DFT results

[PET-MAD-S 1.6 (machine-learned potential)] BeZnGe2As2P2 (No. 5): bulk elastic modulus = 74 GPa
[PBE+D3(BJ)] WNbS3Te (No. 156), neutral vacancy on the Te sublattice, 24-atom supercell (remark: doubtful): mean density of states in a window of roughly ±0.4 eV centred on E_F = 0.333 states/eV per atom
[revPBE] lonsdaleite (C) (P63/mmc), (10-10) surface, 13.1 Å film, hydrogen-capped (remark: doubtful: it includes the strain energy of another functional's geometry): surface energy referenced to the bulk and molecular H2 = -0.588 J/m²
[r2SCAN meta-GGA] KNaMg2F6 (P4/mmm), O substituting for F (2-fold site), 8.33% O: total spin magnetic moment of the cell = 1 Bohr magnetons, maximum site-projected spin moment = 0.786 Bohr magnetons
[r²SCAN+D4] Bi2BrI5 (No. 8): m_e* = 0.42 mₑ
[DFT-LDA] Fe2CoNi (No. 47), (110) surface plane, t_film = 4.0 Å: net magnetization = 1.94 μB/atom
[DFT (PBE)] SrPbTe2 (No. 166), (11-20) surface plane, t_film = 7.1 Å: surface energy σ = 0.51 J/m²
[r²SCAN+D3(BJ)] WSTe (P3m1): mean density of states in a window of roughly ±0.4 eV centred on E_F = 0.052 states/eV per atom